Simulation summary

formula  space group  system  method  remark  result
PdV$_2$Te$_6$  -  iridium substituting for vanadium in a sheet, 1-in-6 replacement  HSE06 hybrid DFT  doubtful  work function 5.27 eV
orthorhombic InGa$_2$As$_2$Sb  No. 44  -  DFT (PBEsol)  -  shear modulus (Hill average) 31.56 GPa; Young's modulus (Hill average) 80.30 GPa; Poisson's ratio (Hill average) 0.272; Vickers hardness (empirical estimate) 4.765 GPa; longitudinal speed of sound in a polycrystal 4.279 km/s; transverse speed of sound in a polycrystal 2.393 km/s
tetragonal VCr$_8$(100) surface  No. 139  12.7 Å slab  r2SCAN meta-GGA  doubtful: a missing or small moment may come from starting with too little spin, or none  shortest distance between two atoms 2.233 Å
tetragonal Au$_6$CuIn$_2$  No. 136  -  PET-OMat-S (machine-learned potential)  -  shear modulus (Hill average) 17.01 GPa; Young's modulus (Hill average) 48.47 GPa; elastic constant C11 120.0 GPa; elastic constant C12 93.40 GPa; elastic constant C13 105.3 GPa; elastic constant C33 130.5 GPa
rhombohedral Hg$_4$Sr$_3$ZnO$_8$  No. 166  -  r2SCAN meta-GGA  -  electron effective mass 0.57 electron masses
tetragonal CsRb$_2$OsO$_4$  No. 119  -  r2SCAN+D3(BJ)  -  largest spin moment on one atom 0.467 μB
rhombohedral Sc$_4$Pd$_2$AgIn  No. 166  neutral vacant scandium site (8-fold site), supercell size: 32 atoms, reference: pure elements  DFT (PBEsol)  -  formation energy 1.85 eV
rhombohedral La$_2$Se$_3$  No. 167  -  HSE06 hybrid DFT  -  lattice constant a 7.620 Å; lattice constant c 19.94 Å
trigonal Ta$_2$NbCN$_2$(11-20) surface  No. 156  7.4 Å slab  optB88-vdW  -  density of states within about 0.2 eV of the Fermi level 0.561 states/eV per atom
trigonal Sr$_3$ZrAl$_2$O$_9$  No. 164  zinc substituting for aluminum, 1-in-4 replacement  DFT (PBEsol)  -  substitution energy 6.50 eV
Li2SrAsH  Cmcm  (100) surface, 4.2 Å film  SG4  -  surface energy 0.73 J/m²
rhombohedral Co$_3$CuS$_8$  No. 148  nickel substituting for cobalt, 1-in-6 replacement  HISS  doubtful  net spin moment of the cell 5 μB